First-principles data

O₃Sc₄ (I4/mmm); revTPSS; density of states within about 0.2 eV of the Fermi energy 0.637 states/eV per atom
Ga₂O₆PtSr (R3̄); PBEsol (remark: doubtful); me* 1.81 m_0
elpasolite Cs2KAlF6 (Fm-3m); r2SCAN; me* 0.45 m_0
GdMg₂Pd (I4/mmm); HSE12s; magnetization M 0.00 Bohr magnetons per atom
BrCl₅Cs₂Ge (I4mm); HSE06; average volume per atom 32.9 Å³ per atom
potassium astatide (F4̄3m); DSH; theoretical Eg 6.16 eV
Ta3Nb2CrC6 (P3m1); LDA; magnetization M 0.13 Bohr magnetons per atom
MgCrSi4O10 (P4/ncc); HSE06; maximum atom-resolved spin moment 3.308 μ_B
GeW₇ (I4/mmm); r2SCAN; ΔHf 0.18 eV per atom
CsKPdSi₂ (P3m1), on the lattice of CsRbPdSi2; HSE12 (remark: doubtful); directionally averaged hole effective mass (harmonic mean) 0.550 m_0
calcite-type nickel carbonate, -1% uniaxial strain along [1-100]; PBEsol (remark: not the ground state); magnetization M 0.40 Bohr magnetons per atom
LuO₄Sb (I4₁/amd); r2SCAN; average volume per atom 14.2 Å³ per atom
Nb₃Ni₄ (I4/mmm); r2SCAN; ΔHf -0.18 eV per atom
K₂PdS₂ (Cmc2₁); r2SCAN; incompressibility 37 GPa
Al₅CoRu₅Ti (I4̄m2); r2SCAN; mass per unit volume 7.851 g/cc; mean nearest-neighbour distance 2.565 angstrom; lattice parameter a 4.208 angstrom; c 17.85 angstrom; Ti-site bond length averaged over the 8 nearest neighbours 2.608 angstrom
Li₃MnPt₄ (Pmmm); BEEF-vdW; density of states within about 0.2 eV of the Fermi energy 0.411 states/eV per atom; spin polarisation near the Fermi level -2.00 %; maximum atom-resolved spin moment 3.823 μ_B
Cu2HgSnSe4 (I-4); PET-MAD-S 1.6 (machine-learned potential); VRH shear modulus G 19.40 GPa; Young's modulus (Voigt–Reuss–Hill average) 52.29 GPa; C11 71.10 GPa; C12 49.63 GPa; C13 50.17 GPa; C33 72.16 GPa
MnGe (P6/mmm), no spin; RPA@PBEsol (remark: doubtful: it includes the strain energy of another functional's geometry); energy relative to the FM-initialized state 236.9 meV per Mn atom
LuGa2Al2 (I4/mmm), +1% biaxial strain in the (001) plane; WC; theoretical Eg 0.00 eV
RbTlLi2Cd2Te4 (C222); MACE-MPA-0 (machine-learned potential); ΔHf -0.74 eV per atom
O₆Sc₂Sr₃ (I4/mmm); mBJ; me* 1.94 m_0
Ca3Ag2Zn2P4 (P-3m1); vdW-DF-cx; density of states within about 0.4 eV of the Fermi energy 0.097 states/eV per atom
Tl4MnSnF12 (R-3m), +0.5% biaxial strain in the (0001) plane; r2SCAN; lattice parameter a 6.081 angstrom; c 29.40 angstrom; mass per unit volume 6.451 g/cc; mean nearest-neighbour distance 2.140 angstrom; shortest center-to-vertex distance in the Tl coordination polyhedron 2.976 angstrom; first-shell Tl bond distance (max.) 3.079 angstrom
carbon dioxide (Cc); LDA; ΔHf -1.30 eV per atom